{"formula": "NiAgZnBi2", "sg": "P1", "xc": "r²SCAN+rVV10", "mass density [g/cm³]": 9.68, "signed distance to the hull of all other phases (positive above) [meV per atom]": 80, "E_coh [eV atom⁻¹]": 2.99, "DOS at the Fermi level [per eV per atom]": 0.32}
{"formula": "YMgScZrO6", "sg": "R3", "xc": "r2SCAN", "mass density [g/cm³]": 4.67, "signed distance to the hull of all other phases (positive above) [meV per atom]": 91, "E_coh [eV atom⁻¹]": 6.84}